Computed values

ordered Cd0.5Zn0.5S0.75Se0.25 (R3m, No. 160); DFT (r2SCAN); effective mass of electrons: 0.15 m_e
hafnium titanium iridium silicide (Hf2TiIrSi4) (Pm, No. 6), uniaxial [010] strain of -2.25%, laterally clamped; DFT (r2SCAN); mean NN distance: 2.481 Å; shortest bond length from Ti to its first coordination sphere: 2.586 Å; maximum first-shell bond length around titanium: 2.817 Å
ordered Sn0.25Si0.75O2 (Fmm2, No. 42), with the lattice vectors of GeSi3O8; HSE06@PBE; calculated energy gap: 5.23 eV
SbGaNP (Pm, No. 6), -0.75% strain applied along the [001] axis; DFT (PBEsol); DOS within ~0.2 eV of EF: 0.120 states/eV per atom; E_strained − E_unstrained: 0.210 meV atom⁻¹; uniaxial stress σ (positive in tension): -0.455 GPa